Simulation summary

Calculations on an O atom (bonded to 1 In and 2 Ga; 3.40 Å from the defect) at an O vacancy (charge +2; the missing O was bonded to 2 Ga and 1 Zn; nearest metals Ga at 2.5 Å, Ga at 2.9 Å, Zn at 3.0 Å, Ga at 3.6 Å and In at 3.8 Å) in low-density a-InGaZnO4 model with ρ = 4.75 g·cm⁻³ with HSE06 on r2SCAN geometries (remark: such values missed their lab check; a learned potential made the glass) yield a quadrupole coupling C_Q of ¹⁷O of 4.49 MHz.